Computed values

When a 2D sheet of α-divanadium pentoxide (thickness of 2 layers) is calculated with r²SCAN+rVV10, the mean electron effective mass is 2.24 m_e.
We ran PBEsol on BaCaH₄Ge₂O₈ (I4̄) and found that its mean electron effective mass is 0.42 m_e.
We ran r²SCAN+D3(BJ) on a sheet of BiSb3Se2Te4 (Cm) (1 layer) and found that its mean electron effective mass is 0.11 m_e.
When ScGaO₃ (R32) is calculated with PBEsol, the mean electron effective mass is 0.44 m_e.
We ran PBE on Ga₆P₅N (P31m) and found that its mean electron effective mass is 0.11 m_e.
When MgZnO2 (R-3m) is calculated with PBE, the mean electron effective mass is 0.27 m_e.
When a 2D sheet of NbSe₂Br₂ (P1̄) (1L) is calculated with PBEsol, the mean electron effective mass is 0.93 m_e.
We ran GLLB-SC on W₂Mo₂Se₇Te (Pm) (remark: doubtful) and found that its mean electron effective mass is 0.58 m_e.
We ran rev-vdW-DF2 on PbGeO₂ (Pc) and found that its mean electron effective mass is 0.59 m_e.
When Cs2SiF6 (Fm-3m) is calculated with r²SCAN, the mean electron effective mass is 0.52 m_e.
We ran GLLB-SC on Y3TlZnAs4 (P-43m) and found that its mean electron effective mass is 0.69 m_e.
When CsRbNa₄B₂O₆ (Pmm2) is calculated with r²SCAN, the mean electron effective mass is 0.45 m_e.
We ran GLLB-SC on Cd2AsPSe6 (R3) and found that its mean electron effective mass is 0.21 m_e.
When Mg₄Si₃GeN₈ (P1) is calculated with LDA, the mean electron effective mass is 0.35 m_e.
We ran LDA on a 2D sheet of WMoS₂Se₂ (Cm) (1L) and found that its mean electron effective mass is 0.43 m_e.
When a 2D sheet of WMo₃S₈ (Cm) (1L) is calculated with r²SCAN+rVV10, the mean electron effective mass is 0.41 m_e.
When a 2D sheet of SnGe₂Sb₆Se₆Te₆ is calculated with PBE, the mean electron effective mass is 0.10 m_e.
We ran PBE on Cd₃Mg₂ZnS₄Se₂ (P3m1) and found that its mean electron effective mass is 0.15 m_e.
When CsKCl₂ (Cmcm) is calculated with PBEsol, the mean electron effective mass is 0.43 m_e.
We ran LDA on a sheet of Sn2SeS3 (P-3m1) (1 layer) and found that its mean electron effective mass is 0.33 m_e.
When MgPbTi₂O₆ (I4mm) is calculated with PBEsol (remark: doubtful), the mean electron effective mass is 0.92 m_e.
When CsSrI₂Cl (Pm) is calculated with PBE, the mean electron effective mass is 0.35 m_e.
We ran PBEsol on wurtzite-derived Zn₃MoN₄ (remark: doubtful) and found that its mean electron effective mass is 1.49 m_e.
When a sheet of W2SSe3 (P2/m) (2 layers) is calculated with PBE (remark: doubtful), the mean electron effective mass is 0.55 m_e.